We ran hybrid DFT (HSE06) on the (10-11) Cr2Pd2C surface in R-3m, rhombohedral (9.6 Å thick film) and found that its total magnetic moment per atom is 1.21 Bohr magnetons per atom.

Experimentally, Co (P63/mmc) has a saturation moment per atom of 1.7 μB (bulk). When Co in P6/mmm is calculated with hybrid DFT (HSE06) (remark: doubtful: the cells may be in different spin or electronic states, so their differences needn't come from the stated change), the total magnetic moment per atom is 1.98 Bohr magnetons per atom.